[HISS] one F atom replacing one O atom in a-InGaZnO4 at a reduced density of 5.53 g/cm³, in place of an O atom that had two Ga neighbors at 1.81 and 1.90 Å and one In neighbor at 2.14 Å (remark: a learned potential made the glass; not checked against measurements; one site in one model): Fermi level, counted upwards from the conduction band minimum, at which the ion takes two electrons and parts into a neutral O vacancy and a distant ion (charge +1) = -0.05 eV